Calculated properties

clean (0001) facet of Ru, tricarbonyl(trimethylenemethane)ruthenium adsorbed on a full inhibitor layer of pentanenitrile (bound by BuCN → C5H8N* + ½ H2; 2.5 per nm²), less one molecule per cell,, 1.57 nm² supercell by rev-vdW-DF2//r²SCAN+rVV10 (remark: not checked against measurements) → molecular adsorption energy (negative if bound) -2.82 eV
amorphous SiO2 with 4.1 OH/nm², (cyclopentadienyl)indium adsorbed on a full inhibitor layer of (dimethylamino)trimethylsilane (bound by SiMe3(NMe2) + H* → SiC3H9* + C2H7N; 2.8 per nm²), 1.45 nm² supercell by rev-vdW-DF2//r²SCAN+rVV10 (remark: not checked against measurements; one patch of a glass that a learned potential made; the slab has a lower form) → molecular adsorption energy (negative if bound) -0.38 eV
TiN(111) terminated by a full O overlayer where the next N plane would sit, with one H per three O, butanethiol adsorbed, 0.93 nm² supercell by optB88-vdW//r²SCAN+rVV10 (remark: not checked against measurements) → molecular adsorption energy (negative if bound) -0.96 eV
bare W(110), (cyclopentadienyl)tris(dimethylamido)hafnium adsorbed on a full inhibitor layer of trimethylamine (bound by NMe3 → C3H8N* + ½ H2; 3.4 per nm²), less one molecule per cell,, 1.48 nm² cell by optB88-vdW//r²SCAN+rVV10 (remark: not checked against measurements) → molecular adsorption energy (negative if bound) -1.22 eV
clean (111) facet of Cu, (diisopropylamino)silane adsorbed on a full inhibitor layer of aniline (bound by aniline → C6H6N* + ½ H2; 5.4 per nm²), 1.48 nm² supercell by optB88-vdW//r²SCAN+rVV10 (remark: not checked against measurements) → molecular adsorption energy (negative if bound) -0.59 eV
clean (110) facet of Mo, Mo(CO)6 adsorbed on a full inhibitor layer of 1,3-dimethylimidazol-2-ylidene (bound by IMe → C5H7N2* + ½ H2; 2.6 per nm²), 1.54 nm² supercell by r²SCAN+rVV10 (remark: not checked against measurements; the adsorbed precursor has a lower state, perhaps behind a barrier) → molecular adsorption energy (negative if bound) -0.58 eV
amorphous Al2O3 with 7.2 OH per nm², H2 adsorbed on a full inhibitor layer of pyrrole (bound by pyrrole + OH* → C4H4N* + H2O; 2.7 per nm²), 1.11 nm² cell by r²SCAN+rVV10 (remark: this method missed its lab check on layers' densities and losses; one patch of a glass that a learned potential made; the slab has a lower form) → molecular adsorption energy (negative if bound) -0.12 eV
amorphous Si3N4, surface groups: 4.3 NH2/nm² + 4.3 NH/nm², (cyclopentadienyl)tris(dimethylamido)hafnium adsorbed on a full inhibitor layer of pivalic acid (bound by tBuCOOH + NH2* → C5H9O2* + NH3; 3.4 per nm²), less one molecule per cell,, 1.16 nm² supercell by HSE06-D3(BJ)//r²SCAN+rVV10 (remark: not checked against measurements; one patch of a glass that a learned potential made; the slab has a lower form) → molecular adsorption energy (negative if bound) -0.86 eV
a-Ta2O5 (4.7 OH/nm²) bearing O-MoF5* from O-H* + MoF6 → O-MoF5* + HF, H2 adsorbed, 1.27 nm² supercell by rev-vdW-DF2//r²SCAN+rVV10 (remark: not checked against measurements; one patch of a glass that a learned potential made; the precursor's own reaction is doubtful; the slab has a lower form) → molecular adsorption energy (negative if bound) -0.08 eV
Cl-covered m-HfO2(-111) (terminal: 2.3 nm⁻², bridging: 6.9 nm⁻²), bis(ethylcyclopentadienyl)ruthenium adsorbed, 1.31 nm² supercell by rev-vdW-DF2//r²SCAN+rVV10 (remark: not checked against measurements; includes the strain of a crowded layer) → molecular adsorption energy (negative if bound) -0.63 eV